When gaseous CuO2⁻ (triplet, anion of: copper dioxide) is calculated with ωB97X-D3(BJ), the Hirshfeld charge on the Cu atom is 0.17 e, the Hirshfeld charge on each O atom is -0.58 e, the Hirshfeld spin population on the Cu atom is 0.34 and the Hirshfeld spin population on each O atom is 0.83.
When the gas-phase dissociation tBu-amd → CH3CNC(CH3)3 + NtBu (parent molecule: the neutral radical of the N,N'-di-tert-butylacetamidinato ligand) is calculated with PBE0-D3(BJ)//ωB97X-D3(BJ) (remark: not checked against measurements), the bond dissociation energy at 0 K is 3.10 eV.
We ran LAK on r2SCAN geometries on an O atom (bonded to 3 In and 1 Ga; 3.16 Å from the defect) at interstitial H (charge -1; as H on metal; nearest metals In at 1.9 Å, Ga at 2.4 Å, In at 2.6 Å, Ga at 2.9 Å and In at 3.0 Å) in amorphous In-Ga oxide (In:Ga = 2:1) (remark: such values missed their lab check; a learned potential made the glass; usually not the lowest form at this charge) and found that its quadrupole coupling C_Q of ¹⁷O is -3.69 MHz.
When a Si atom (bonded to 3 C at 1.80 to 1.81 Å; 2.4 Å from the defect's centre; 6.1 Å into the 4H-SiC from the interface at the Si face (0001) of 4H-SiC) at a C vacancy with 3 N in place of 3 Si beside it (charge +3; 3.7 Å into the 4H-SiC from the interface at the Si face (0001) of 4H-SiC) in a stack of SiO2 on the basal planes of 4H-SiC is calculated with HSE06 (remark: one small model of the interface; includes a wider rearrangement of the stack; atoms move off their sites), the intrinsic-atomic-orbital (IAO) charge of Si (ground state) is 1.16 e.
We ran transition-state theory on r2SCAN+rVV10 on one H2O molecule in amorphous InGaZnO4 (remark: not checked against measurements; a learned potential made the glass; for the intact gas, which may also react with the glass; may be too low, as a cell with no path isn't counted; uncertain by an order of magnitude or more; a real film may be far more permeable; in some cells the gas reacts beyond the saddle) and found that its log10 of the permeability in mol/(m s Pa) (dilute gas, 25 °C, median from one cell) is -59.5, its log10 of the permeability in mol/(m s Pa) (dilute gas, 200 °C, median from one cell) is -43.5 and its log10 of the permeability in mol/(m s Pa) (dilute gas, 400 °C, median from one cell) is -35.4.
When the reaction O-H* + Hf(NMe2)4 → O-Hf(NMe2)3* + HNMe2 (Hf(NMe2)4 = tetrakis(dimethylamido)hafnium) at a full inhibitor layer of bis(dimethylamino)dimethylsilane (bound by SiMe2(NMe2)2 + H* → SiC4H12N* + C2H7N; 3.1 per nm²), less one molecule per cell, on a-Ta2O5 slab with 4.7 surface OH per nm² (1.27 nm² supercell) is calculated with r2SCAN+rVV10 (remark: not checked against measurements; from a constrained structure, not a true saddle; one patch of a glass that a learned potential made; the slab has a lower form), the transition-state energy (relative to the separated reactants) is -0.74 eV and the activation barrier (from the adsorbed state) is 0.21 eV.
When a C atom (in C4H10AlO; bonded to 3 H and C; one of 2 alike) of the adsorbed product of the step N-H* + AlMe2(OiPr) → N-AlMe(OiPr)* + CH4 on AlN(10-10) with 1 ML of NH2 on Al and 1 ML of H on N (1 ML = one per top-layer atom of that element) (adsorbed at an areal density of 1.08/nm²) is calculated with HSE06 ΔSCF on r2SCAN+rVV10 geometries (remark: not checked against measurements; the product may have lower forms), the core-level C 1s binding-energy shift (relative to C bonded to 3 H and C in gaseous AlMe2(OiPr)) is -1.01 eV.
When the gas-phase dissociation Rh(SiH3)(CO)3 → Rh(SiH3)(CO)2 + CO is calculated with PBE0-D3(BJ)//ωB97X-D3(BJ) (remark: not checked against measurements), the bond dissociation energy at 0 K is 1.46 eV.
We ran transition-state theory on r2SCAN+rVV10 on MoCl5 adsorbed on a full inhibitor layer of trimethoxy(phenyl)silane (bound by SiPh(OMe)3 → SiC9H13O3* + ½ H2; 1.3 per nm²), less one molecule per cell, on bare W(110) (1.48 nm² cell, gas at 10 Pa) (remark: not checked against measurements; with estimated vibrations) and found that its log10 of the equilibrium fractional coverage by the intact molecule, ignoring reactions (400 °C) is 0.0.
When a free-standing (010) slab of polar orthorhombic (Pca21) ZrO2 with 6 cation layers (polar axis along c, 1 H2O adsorbed on each surface per 27 Å² cell) is calculated with r2SCAN+rVV10 (remark: not checked against measurements), the effective coordination number in cation layer 1 (counted from the surface, mean of both faces) is 6.0, the effective coordination number in cation layer 2 (counted from the surface, mean of both faces) is 6.8 and the effective coordination number in cation layer 3 (counted from the surface, mean of both faces) is 6.8.
When the aqueous cleavage of the Zr-O bond of Zr(OH)3-OZr(OH)3 (a cluster model of ZrO2) by OH⁻ (3 further explicit waters, etchant at 1 mol/L, hydrolysis) is calculated with PBE0-D3(BJ)/SMD//B3LYP-D4 (remark: this method missed its lab check; the change with temperature is unreliable; the metal has fewer neighbors than in many solids, so may react far more easily than its film; the metal may hold too few waters; ωB97M-V's barriers on metals are below measured ones; forms with a further bridge, which can be much lower, were left out), the log10 of the Eyring rate per bond in s⁻¹ (80 °C, 1 mol/L of etchant) is 6.7.
When an In atom (neighbours O at 2.09, 2.12, 2.14, 2.17 and 2.20 Å; nearest metal In at 3.09 Å; 2.15 Å from the defect) at an O vacancy (charge +2; the missing O was bonded to 3 In; nearest metals In at 2.2 Å, In at 2.6 Å, In at 2.7 Å, In at 3.4 Å and In at 3.7 Å) in amorphous In2O3 is calculated with HSE06 on r2SCAN geometries (remark: such values missed their lab check, which had only other elements; a learned potential made the glass; includes a lasting rearrangement of the glass), the quadrupole coupling C_Q of ¹¹⁵In is 323 MHz and the field-gradient asymmetry η is 0.55.